When an O atom (bonded to 1 In and 2 Ga; 3.67 Å from the defect) at an O vacancy holding two H (charge 0; as two H on metals; the missing O was bonded to 2 In and 1 Ga; nearest metals Ga at 1.8 Å, In at 2.3 Å, In at 2.4 Å, Ga at 3.2 Å and Ga at 3.4 Å) in low-density a-InGaZnO4 model with ρ = 5.24 g·cm⁻³ is calculated with LAK on r2SCAN geometries (remark: such values missed their lab check; a learned potential made the glass), the ¹⁷O quadrupole coupling C_Q (eQV_zz/h) is 4.72 MHz.